First-principles data

At the DD-PBE0 level, the chlorine-on-oxygen substitutional defect in InGaZnO4 (amorphous, low density, 5.24 g/cm³) (mean across sites) (remark: a learned potential made the glass; not checked against measurements) shows a reaction energy of filling the O vacancy (negative if favourable) (from ½Cl2, charge 0 when empty and +1 when filled, Fermi level at the conduction band minimum) of -1.71 eV and a reaction energy of filling the O vacancy (negative if favourable) (from ½Cl2, charge +2 when empty and +1 when filled, Fermi level at the conduction band minimum) of -3.18 eV.